Q: What does CCSD(T)//ωB97X-D3(BJ) give for the electron-attachment-induced fragmentation of vapor-phase WF(OH) into W(OH)⁻ and neutral F (remark: not checked against measurements; a ground state's spin is unsure)?
A: The 0 K thermochemical limit for the reaction is 5.37 eV.

Q: What does RPBE//rev-vdW-DF2 give for CH3NHC* → CH2NHC* + H* on Ir(111)?
A: The activation energy (E_a) relative to the adsorbed reactant state is 1.18 eV.

Q: What does optB88-vdW//rev-vdW-DF2 give for the reaction CH3C(CH)OH* → CH3C(C)OH* + H* on Rh(211) (remark: not checked against measurements)?
A: The ΔE of reaction with adsorbates at infinite separation is -0.15 eV.

Q: What does rev-vdW-DF2//r2SCAN+rVV10 give for the etch reaction LaF3(s) + NMe3(g) → LaF3(NMe3)(g) of bulk LaF3 (P-3c1) (remark: only r2SCAN+rVV10 has a lab check's verdict)?
A: The energy of the overall reaction per atom removed is 2.86 eV.

Q: What does rev-vdW-DF2 give for the reaction Ru(chd)(CO)3* → Ru(chd)(CO)2* + CO* on Ru(0001) (chd: 1,3-cyclohexadiene) (remark: this method puts whole depositions too far uphill)?
A: The ΔE of reaction with adsorbates at infinite separation is -0.52 eV.

Task: estimate the r²SCAN result for a Zn atom (bonded to 3 O at 1.87 to 2.04 Å) in amorphous InGaZnO4 with a low mass density of 5.53 g cm⁻³ (defect-free, quenched sample 8) (remark: such values missed their lab check; a learned potential made the glass; the sign means little, as η is near 1).
Answer: ⁶⁷Zn quadrupolar coupling constant C_Q 45.7 MHz and electric field gradient asymmetry parameter 0.92

Task: estimate the HISS result for a palladium substitutional on hafnium (PdHf) in m-HfO2 (net spin 1 μB at charge +1 and 0 μB at charge 0) (remark: the host itself traps this carrier about as well; this method missed its lab check).
Answer: transition level ε(+/0) measured from the VBM 1.03 eV and transition level ε(+/0) measured down from the CBM 5.54 eV

Task: estimate the RPBE result for a Si dangling bond (three C back bonds) near the interface of SiO2 with the polar faces of 4H-SiC (0.8 Å into the 4H-SiC from interface 1, the Si face, (0001), of 4H-SiC against SiO2, total charge 0, reaction: Si• + NH3 → Si-NH2 + H) (remark: one path at one site in one model; an end point may not be fully relaxed; more than one step, with one saddle converged; the path dips below its start; not checked against measurements).
Answer: barrier for the forward reaction 2.20 eV